First-principles data

When Tl3BSe3 in P21/m (gap: HSE06, wavelength: 589, thickness: 500) is calculated with r2SCAN with independent particles and HSE06's gap, where absorption reaches 1 per μm (remark: by direct transitions alone, 0.60 eV above the indirect gap), the photon energy at which absorption reaches 1 per μm is 2.10 eV.

When monoclinic CaLaAgS3 in C2/m is calculated with r2SCAN+rVV10, the volume is 23 Å³/atom.